Simulation summary

At the DFT (r2SCAN) level, a (101̄2)-oriented surface of HfZr₂C₃ [P3̄m1] (remark: on (10−12), with the saddle 0.41 eV below the gas) shows a H₂O dissociation barrier starting from the gas-phase molecule at the r2SCAN level of 0.00 eV. According to r²SCAN+rVV10, SrSnGeO5 [P-1] has a compression modulus of 105 GPa. At the DFT (r2SCAN) level, Ta₂Nb₃ [Fmmm] shows a volume of 18.0 Å³/atom. At the DFT (r2SCAN) level, SrCaGe [Pnma] shows a shear modulus G of 24 GPa and an elastic modulus (E) of 60 GPa. According to DD-r²SCANH with spin-orbit coupling, Ba₅Ta₄O₁₅ [P3̄m1] has a computed energy band gap of 5.31 eV. In experiments on it, the band gap is 4.06 eV (undoped). At the r²SCAN+rVV10 level, a (211)-oriented surface of (NH₄)₂PtCl₆ [Fm3̄m] shows a surface energy σ of 0.25 J/m^2. At the r²SCAN+rVV10 level, LaNi₄Pt [Cmmm] shows a volume of 14.7 Å³/atom. According to DFT (r2SCAN), a neutral missing O atom in CaSc₂O₄ [Pnma] (O-rich) has a defect formation energy of 7.10 eV. According to r²SCAN+rVV10, CaSnTeO₆ [P312] has a compression modulus of 112 GPa. At the DFT (r2SCAN) level, a (112̄0)-oriented surface of Ag₃Au₂Sn [R32] shows an adsorption energy of COOH calculated with the r²SCAN functional of -0.45 eV, an adsorption energy of HCOO calculated with the r²SCAN functional of -1.08 eV and a COOH adsorption energy minus HCOO adsorption energy with the r2SCAN meta-GGA functional of 0.627 eV. According to DFT (r2SCAN), TaPt₁₂In₃ [P4/mmm] has a density of 18.56 g cm⁻³, a decomposition energy ΔE_d (compound minus competing phases) of 0 meV per atom, an atomization energy per atom of 5.74 eV per atom and a DOS at the Fermi level of 0.53 per eV per atom. At the r²SCANh level, Bi₃ScSi₆O₁₈ [P3] shows an E_f of -2.64 eV per atom. At the r²SCAN+rVV10 level, the (10-10) surface of Pr5AgSn3 [P63/mcm] shows a workfunction of 3.88 eV. According to r²SCAN+rVV10, MgZnS₂ [I4̄2d] has a shear modulus G of 26 GPa and an elastic modulus (E) of 70 GPa. According to r²SCAN+rVV10, Y5SiSe5 [C2/m] has an E_f of -1.98 eV per atom. According to DFT (r2SCAN), Ta₂VC₂ [R3̄m] has a shear modulus G of 172 GPa and an elastic modulus (E) of 427 GPa.